Computed values

formula  symmetry  case  functional  remark  result
conversion of adsorbed CH3CH2OH and adsorbed oxygen into adsorbed CH3CH2O and adsorbed OH on Mo(110)  -  -  r2SCAN+rVV10//rev-vdW-DF2  the same calculation in rev-vdW-DF2 missed its lab check  E_a relative to separately adsorbed reactants 0.14 eV
InGaZnO4 in the amorphous phase  -  O atom (bonded to 1 In, 1 Ga and 2 Zn; to 1 In, 2 Ga and 1 Zn without the defect; 3.52 Å from the defect) at an O vacancy holding two H (charge +2; as one H on metal and a hydroxyl; the missing O was bonded to 2 In and 1 Zn; nearest metals In at 2.0 Å, In at 2.3 Å, Zn at 2.7 Å, Ga at 3.4 Å and Ga at 3.6 Å)  LAK on r2SCAN geometries  such values missed their lab check; a learned potential made the glass; the structure isn't a minimum in HSE06  oxygen-17 quadrupolar coupling C_Q -2.58 MHz
aqueous cleavage of the Si-O bond of Si(OH)-O at a corner of the cage Si4O6, whose other corners bear H (a cluster model of SiO2) by HF with H3O⁺  -  3 additional explicit water molecules, 1 M preassociated etchant, associative pathway  ωB97M-V/C-PCM//B3LYP-D4  this method missed its lab check  overall free-energy barrier ΔG‡ (25 °C, largest climb from the reactants or any earlier minimum) 64.0 kJ/mol; common logarithm of the transition-state theory (TST) rate per bond per second with 1 molar pre-associated etchant at 25 °C 1.6
α-cristobalite SiO2(101) with 4.9 single silanols per nm²  -  gain peak (mostly the scissor of CH2 bonded to C and Si) in the infrared difference spectrum (after less before, reacting groups only, field normal to the surface, 20 cm-1 line width) of the step O-H* + Si(nPr)(OMe)3 → O-Si(nPr)(OMe)2* + MeOH, 1.6 nm² cell  r2SCAN+rVV10  not checked against measurements; the product may have lower forms  infrared intensity per cell of a single line as high as the gain peak 5.3 km/mol
gas-phase reaction Si(iPr)Cl3 → SiCl3 + iPr  -  -  PBE0-D3(BJ)  -  Si-L bond length in the reactant (L = leaving ligand, bound through C) 1.860 Å; Σ(Wiberg-Mayer bond orders) to the leaving ligand 0.84; relaxed force constant of the breaking bond 285 N/m; Q_Bader(L), L = leaving ligand, reactant geometry -0.61 e; electronic bond dissociation energy without fragment relaxation 394 kJ/mol
supported Ru_4 cluster on bare m-HfO2(-111)  -  non-reacted adsorption configuration  rev-vdW-DF2  the same calculation in r2SCAN+rVV10 missed its lab check  energy of the heaped or upright form less the flat-lying form 0.38 eV
Ag  Fm-3m  free-standing 0.47 nm diameter [111] nanowire, 7 atoms per repeat, 300 K, current along the wire  RPBE on rescaled r2SCAN geometries  not checked against measurements; very sensitive to the Fermi level; run without spin, though it may be magnetic  G_ball 1.91 G₀; ballistic conductance per unit area 0.829 ×10¹⁵ S/m²; ballistic conductance per unit area relative to bulk 1.00; fraction of bulk conductivity at the same constant scattering time 0.183
the gas-phase reaction HN(CH3)2 + SiH(NH2)3 → H2 + Si(NH2)3(N(CH3)2)  -  second reactant: a molecular model of a hydride on nitride; surface modeled: silicon nitride  CCSD(T)//ωB97X-D3(BJ)  not checked against measurements  heat of reaction ΔH at 298 K -63.0 kJ/mol